DFT results

Task: estimate the GGA-PBE result for CoNiTe2 (P-3m1).
Answer: density of electronic states g(E) within roughly 0.2 eV on either side of the Fermi level 0.786 states/eV per atom and Fermi velocity averaged over the Fermi surface 3.338 10⁵ m/s

Task: estimate the WC result for L12 Tl3Y (remark: doubtful).
Answer: density of electronic states g(E) within roughly 0.2 eV on either side of the Fermi level 0.451 states/eV per atom

Q: What does GGA-PBEsol give for ordered Hf0.8Zr0.2N (No. 87) (+1.6% (001) biaxial strain, out-of-plane dimension fixed)?
A: The density of electronic states g(E) within roughly 0.2 eV on either side of the Fermi level is 0.316 states/eV per atom, the energy difference ΔE with respect to the unstrained lattice is 12.61 meV atom⁻¹ and the average in-plane stress (tensile positive) is 10.77 GPa.

Q: What does PBE+D3(BJ) give for B2NAs (No. 35) (constrained to the B2NP lattice)?
A: The density of electronic states g(E) within roughly 0.2 eV on either side of the Fermi level is 0.044 states/eV per atom.

Task: estimate the WC result for TiTaSi2 (No. 65).
Answer: density of electronic states g(E) within roughly 0.2 eV on either side of the Fermi level 0.505 states/eV per atom

Task: estimate the LAK result for C15 ZrV2 (Fd-3m) (+2.4% biaxial strain in the (001) plane, other dimensions held).
Answer: density of electronic states g(E) within roughly 0.2 eV on either side of the Fermi level 2.535 states/eV per atom

Task: estimate the GGA-PBE result for BiCu2 (No. 194) (at 6 gigapascals).
Answer: density of electronic states g(E) within roughly 0.2 eV on either side of the Fermi level 0.366 states/eV per atom

Task: estimate the LDA result for Cu3Au-type Pt3Sc.
Answer: density of electronic states g(E) within roughly 0.2 eV on either side of the Fermi level 0.653 states/eV per atom, Voigt–Reuss–Hill shear modulus 113.9 GPa, VRH-averaged elastic modulus E 296.2 GPa, second-order elastic constant C11 354.7 GPa, second-order elastic constant C12 193.6 GPa and second-order elastic constant C44 143.6 GPa

Task: estimate the RPBE result for NbZrSr2O6 (No. 123).
Answer: density of electronic states g(E) within roughly 0.2 eV on either side of the Fermi level 0.260 states/eV per atom

Q: What does LAK give for PbSn3Ga4 (No. 121) (remark: doubtful)?
A: The density of electronic states g(E) within roughly 0.2 eV on either side of the Fermi level is 0.448 states/eV per atom.

Q: What does rSCAN give for ordered Ni2Ge0.5Si0.5 (No. 187)?
A: The density of electronic states g(E) within roughly 0.2 eV on either side of the Fermi level is 0.566 states/eV per atom.

Q: What does rVV10 give for VMoS2Te2 (No. 156) (uniaxial [1-100] strain of +1.5%)?
A: The density of electronic states g(E) within roughly 0.2 eV on either side of the Fermi level is 0.304 states/eV per atom, the DOS spin polarization near EF is -57.72 % and the largest atomic spin magnetic moment is 0.668 μ_B.